Computed values

Calculations on an O atom (bonded to 3 In; to 3 In and 1 Ga without the defect; 1.60 Å from the defect) at an O vacancy (charge +2; the missing O was bonded to 2 In and 1 Zn; nearest metals In at 1.9 Å, In at 2.3 Å, Zn at 2.4 Å, Ga at 3.4 Å and Ga at 3.5 Å) in InGaZnO4 in the amorphous phase with HSE06 on r²SCAN geometries (remark: such values missed their lab check; a learned potential made the glass; includes a lasting rearrangement of the glass) yield a C_Q(¹⁷O) of 6.15 MHz. With LAK on r²SCAN geometries, we obtain for an O atom (bonded to 2 In and 2 Zn; 2.98 Å from the defect) at an O vacancy holding two H (charge 0; as two H on metals; the missing O was bonded to 1 In and 3 Zn; nearest metals Zn at 1.8 Å, In at 2.1 Å, Zn at 2.1 Å, Zn at 2.6 Å and Zn at 3.5 Å) in a-In–Ga–Zn–O with cation ratio In:Ga:Zn = 1:1:2 (remark: such values missed their lab check; a learned potential made the glass) a C_Q(¹⁷O) of -3.01 MHz. With DFT (r2SCAN), we obtain for an O atom (bonded to 1 In and 3 Zn; 3.36 Å from the defect) at an O vacancy holding one H (charge -1; as H on metal; the missing O was bonded to 4 Zn; nearest metals Zn at 1.9 Å, Zn at 2.1 Å, Zn at 2.1 Å, Zn at 2.8 Å and Zn at 3.0 Å) in amorphous In-Ga-Zn oxide (In:Ga:Zn = 1:1:4) (remark: such values missed their lab check; a learned potential made the glass; it may ionize in a larger cell; metals trap two of the electrons, and in HSE06 such forms are almost never as stable as charge +1) a C_Q(¹⁷O) of -3.07 MHz and an electric-field-gradient (EFG) asymmetry η of 0.79. With HSE06 on r²SCAN geometries, we obtain for an O atom (bonded to 4 Zn; to 1 Ga and 2 Zn without the defect; 3.77 Å from the defect) at an O vacancy holding one H (charge -1; as H on metal; the missing O was bonded to 2 Ga and 2 Zn; nearest metals Ga at 1.8 Å, Zn at 2.6 Å, Zn at 2.8 Å, Zn at 3.3 Å and Zn at 3.4 Å) in amorphous ternary oxide containing gallium and zinc in a mole ratio of 1 to 2 (remark: such values missed their lab check; a learned potential made the glass; metals trap two of the electrons, and in HSE06 such forms are almost never as stable as charge +1; includes a lasting rearrangement of the glass) a C_Q(¹⁷O) of 2.70 MHz. With HSE06 on r²SCAN geometries, we obtain for an O atom (bonded to 2 In, 1 Ga and 1 Zn at 1.84 to 2.32 Å) in amorphous In-Ga-Zn oxide (In:Ga:Zn = 3:1:1) (defect-free, quenched sample 3) (remark: such values missed their lab check; a learned potential made the glass) a C_Q(¹⁷O) of -2.88 MHz. Calculations on an O atom (bonded to 3 Ga; 2.00 Å from the defect) at interstitial H (charge +1; as a hydroxyl; nearest metals In at 2.6 Å, Ga at 2.6 Å, In at 2.7 Å, Ga at 2.8 Å and In at 2.8 Å) in amorphous In-Ga-Zn oxide (In:Ga:Zn = 2:1:1) with LAK on r²SCAN geometries (remark: such values missed their lab check; a learned potential made the glass; the sign means little, as η is near 1) yield a C_Q(¹⁷O) of 3.82 MHz. With LAK on r²SCAN geometries, we obtain for an O atom (bonded to 3 In and 1 Zn; 3.87 Å from the defect) at interstitial H (charge +1; as a hydroxyl; nearest metals In at 2.6 Å, Ga at 2.6 Å, In at 2.8 Å, In at 3.1 Å and In at 3.1 Å) in a-In–Ga–Zn–O with cation ratio In:Ga:Zn = 3:2:1 (remark: such values missed their lab check; a learned potential made the glass; includes a lasting rearrangement of the glass) a C_Q(¹⁷O) of 1.83 MHz. Calculations on an O atom (neighbours In at 2.11 Å (which has 5 O), Ga at 2.12 Å (5 O), Zn at 2.18 Å (5 O), In at 2.24 Å (3 O); 2.36 Å from the defect) at an O vacancy holding one H (charge -1; as H on metal; the missing O was bonded to 2 In, 1 Ga and 1 Zn; nearest metals In at 2.0 Å, In at 2.2 Å, Ga at 2.2 Å, Zn at 2.3 Å and Ga at 3.5 Å) in a-In–Ga–Zn–O with cation ratio In:Ga:Zn = 1:3:2 with DFT (r2SCAN) (remark: such values missed their lab check; a learned potential made the glass; metals trap two of the electrons, and in HSE06 such forms are almost never as stable as charge +1) yield a C_Q(¹⁷O) of -3.04 MHz and an electric-field-gradient (EFG) asymmetry η of 0.55.